1. N occupying the oxygen site in a-InGaZnO4: DFT-HSE06 (remark: a learned potential made the glass; not checked against measurements, and a related check on crystals missed) SD of the (+1/-1) CTL over sites 0.23 eV, standard deviation of ε(+1/-1) − E_VBM across sites 0.24 eV